DFT results

According to r2SCAN ΔSCF, the gallium self-interstitial in ZnGaInO₄ [#10] (Ga and Zn ordered in rows, charge +1, on the In site with 6 O at 2.15 to 2.21 Å, atom: O with 2 Ga at 2.01 Å, 1 In at 2.10 Å and 2 Zn at 2.20 to 2.45 Å, 2.1 Å from the defect) (remark: such values missed their lab check; metastable, as the same atoms form a lower defect) has a ΔE_B(O 1s) relative to the same site in the perfect lattice of 0.75 eV, a ΔE_B(O 1s) relative to the perfect-crystal O site average of 1.01 eV, an initial-state contribution to the O 1s core-level shift relative to the same site in the perfect crystal of 1.00 eV and a ΔE_B(O 1s) due to final-state effects (vs. the same site in the pristine host) of -0.25 eV.